DFT results

- Rb4Al3InGa2 (Imm2): PBEsol mixing energy relative to Rb4Al5In and Rb4InGa5 in the Imm2 structure -16.14 meV atom⁻¹